DFT results

DFT-r2SCAN predicts that a-HfO2 with a crystalline AlTi overlayer (remark: a learned potential made the glass) has a work function of the metal surface exposed by separating the interface of 3.927 eV and a work of separation W_sep without relaxation of 3.223 J/m2.
DFT-r2SCAN gives a-ZrO2 with a crystalline W3TaC4 overlayer, with 2 O/nm² at the interface (remark: a learned potential made the glass) a work function of the metal surface exposed by separating the interface of 5.593 eV and a work of separation W_sep without relaxation of 3.655 J/m2.
DFT-r2SCAN gives a-ZrO2 with a MoRu overlayer (remark: a learned potential made the glass) a work function of the metal surface exposed by separating the interface of 4.252 eV and a work of separation W_sep without relaxation of 2.786 J/m2.
DFT-r2SCAN predicts that a-HfSiO4 with a crystalline TiZrC2 overlayer, with 4.5 O/nm² at the interface (remark: a learned potential made the glass) has a work function of the metal surface exposed by separating the interface of 4.560 eV.
DFT-r2SCAN gives a-HfO2 with a V3Co overlayer (remark: a learned potential made the glass) a work function of the metal surface exposed by separating the interface of 3.864 eV and a work of separation W_sep without relaxation of 3.518 J/m2.
DFT-r2SCAN predicts that crystalline ZrC on amorphous Al2O3 (remark: a learned potential made the glass) has a work function of the metal surface exposed by separating the interface of 3.860 eV and a work of separation W_sep without relaxation of 1.629 J/m2.
DFT-r2SCAN predicts that a-HfSiO4 with a crystalline HfTaC2 overlayer (remark: a learned potential made the glass) has a work function of the metal surface exposed by separating the interface of 3.233 eV and a work of separation W_sep without relaxation of 1.442 J/m2.
DFT-r2SCAN gives largely disordered HfPt on amorphous HfO2 with 7 O/nm² between them (remark: a learned potential made the glass) a work function of the metal surface exposed by separating the interface of 4.657 eV.
DFT-r2SCAN predicts that a-ZrO2 with a largely disordered Pd3La overlayer, with 2 O/nm² at the interface (remark: a learned potential made the glass) has a work function of the metal surface exposed by separating the interface of 3.249 eV and a work of separation W_sep without relaxation of 3.408 J/m2.
DFT-r2SCAN predicts that a-ZrO2 with a crystalline AlCr overlayer, with 4.5 O/nm² at the interface (remark: a learned potential made the glass) has a work function of the metal surface exposed by separating the interface of 4.484 eV and a work of separation W_sep without relaxation of 3.439 J/m2.
DFT-r2SCAN gives a-Al2O3 with a crystalline Hf3YN4 overlayer, with 7 O/nm² at the interface (remark: a learned potential made the glass) a work function of the metal surface exposed by separating the interface of 4.599 eV.
DFT-r2SCAN predicts that a-HfSiO4 with a crystalline Ti3Pt overlayer (remark: a learned potential made the glass) has a work function of the metal surface exposed by separating the interface of 3.725 eV and a work of separation W_sep without relaxation of 3.511 J/m2.
DFT-r2SCAN predicts that Ti3Nb on amorphous ZrO2 (remark: a learned potential made the glass) has a work function of the metal surface exposed by separating the interface of 3.661 eV and a work of separation W_sep without relaxation of 4.560 J/m2.
DFT-r2SCAN predicts that CdW on amorphous ZrO2 (remark: a learned potential made the glass) has a work function of the metal surface exposed by separating the interface of 3.920 eV and a work of separation W_sep without relaxation of 0.808 J/m2.
DFT-r2SCAN gives Co3Tc on amorphous ZrO2 (remark: a learned potential made the glass) a work function of the metal surface exposed by separating the interface of 4.376 eV and a work of separation W_sep without relaxation of 2.163 J/m2.
DFT-r2SCAN gives a-HfSiO4 with a crystalline Nb3TiN4 overlayer (remark: a learned potential made the glass) a work function of the metal surface exposed by separating the interface of 2.835 eV and a work of separation W_sep without relaxation of 1.400 J/m2.